Computed values

compound & space group & system & lab value & method & remark & net magnetization [μB per atom] \\
\hline
La$_{2}$MnPd$_{3}$P$_{4}$ & P-4m2, #115 & - & - & r2SCAN & not the ground state & 0.4 \\
Mn4Co3Pt & P4/mmm & on the lattice of Mn4Co3Ni & - & r2SCAN & - & 2.1 \\
VZrS4 & I-4 & - & - & BEEF-vdW & - & 0.2 \\
Fe$_{4}$Co$_{3}$Ni & I4/mmm, #139 & keeping the Fe$_{4}$Co$_{3}$Pt lattice & - & PBEsol & - & 2.1 \\
Ca$_{2}$MnO$_{3}$ & Immm, #71 & uniaxial strain ∥ [010]: +2.4% & - & WC & - & 0.0 \\
hexagonal Mn$_{3}$Ge & - & uniaxial strain ∥ [0001]: +1.5% & unstrained Mn3Ge (D0_22, I4/mmm): saturation moment per atom = 0.23 μB (298 K, composition Mn3.4Ge) & PBEsol & - & 1.1 \\
Sr$_{2}$VGeO$_{6}$ & Fm-3m, #225 & - & - & PBEsol & - & 0.1 \\
FeCo$_{5}$Mg$_{2}$ & I4/mmm, #139 & - & - & LDA & - & 1.1 \\
Cs$_{2}$NaVClF$_{5}$ & I4mm, #107 & ferromagnetic order & - & HSE06 & - & 0.2 \\
Co$_{3}$Zn$_{2}$B$_{2}$ & Cmmm, #65 & alternating spin-up and spin-down (001) planes & - & HSE06 & doubtful: the cell isn't fully relaxed & 0.0 \\
USb$_{2}$ & P4/nmm, #129 & - & - & MS1 & - & 0.0 \\
CrSiO3 & Pmma & - & - & r²SCAN+rVV10 & not the ground state & 0.8 \\
TiVO$_{4}$ & I-4m2, #119 & biaxially strained by +1.5% in the (001) plane & - & r2SCAN & - & 0.2 \\
AgInMnTe2 & I-4m2 & - & - & LDA & - & 0.0 \\
RuTiTaO6 & P42nm & -1% biaxial strain in the (001) plane & - & PBEsol & - & 0.1 \\
VTe & Cmcm, #63 & keeping the VSe lattice & - & vdW-DF-cx & - & 0.0 \\
GdPdSn$_{2}$ & P4/nmm, #129 & - & - & optPBE-vdW & - & 1.8 \\
Ca$_{2}$Co$_{3}$Cd & R-3m, #166 & 120° magnetically ordered state & - & r2SCAN & - & 0.0 \\
IrCo$_{5}$ & P-62m, #189 & - & - & HSE06 & doubtful: it relaxed to a cell whose proportions differ from the given one's by over 8% & 1.8 \\
HfFe2Al & Fm-3m & +2% uniaxial strain along [110] & - & PBEsol & - & 0.2 \\
VFeIrNi & Pmmm, #47 & biaxially strained by -0.5% in the (001) plane & - & PBEsol & doubtful & 0.4 \\
Mn$_{2}$S$_{3}$ & R-3c, #167 & under biaxial strain of -1.5% in the (0001) plane, other dimensions fixed & - & PBEsol & - & 0.0 \\
CuTa2O6 & P42/mnm & -3% uniaxial strain along [110] & - & r2SCAN & - & 0.1 \\
Ag$_{3}$Mn$_{3}$VS$_{8}$ & R-3m, #166 & biaxially strained by +0.75% in the (0001) plane & - & PBEsol & - & 0.8 \\
PtPd3Fe4 & I4/mmm & spins alternating (110) planes & - & PBEsol & - & 0.0 \\
Pu$_{2}$O$_{2}$S & P-3m1, #164 & uniaxial strain ∥ [0001]: +2.4% & - & PBEsol+U+SOC & - & 1.9 \\
Ta4CrFe3 & I4/mmm & I4/mmm order with 42% unlike pairs & - & PBEsol & - & 0.2 \\
Eu & P6$_{3}$/mmc, #194 & - & - & PBEsol+U & - & 7.5 \\
ZrTaCr$_{2}$C$_{4}$ & R-3m, #166 & - & - & PBEsol & - & 0.4 \\
Ru$_{4}$IrCo & P3m1, #156 & uniaxial strain ∥ [11-20]: -0.8% & - & vdW-DF2 & - & 0.2 \\
Fe$_{4}$PtPd$_{2}$Ni$_{3}$ & P4mm, #99 & - & - & r²SCAN+SOC & - & 1.5 \\
Na$_{2}$MnSnSe$_{4}$ & I-4, #82 & uniaxial strain ∥ [001]: -1.2% & - & HSE06 & - & 0.0 \\